Calculated properties

At the RPBE + dilute-defect thermodynamics level, NiSi (Pnma) (0.2 at.% excess Si) (remark: the same calculation in r2SCAN missed its lab check on diffusion in compounds; a lower path may exist) shows an effective activation energy for Ni vacancy-mediated diffusion along the a axis at 300 °C (formation + migration) of 2.39 eV, an apparent a-axis diffusion activation energy at 300 °C, Ni antisite–vacancy complex mechanism, formation plus migration of 7.61 eV and an apparent a-axis diffusion activation energy at 300 °C, Si antisite–vacancy complex mechanism, formation plus migration of 1.99 eV.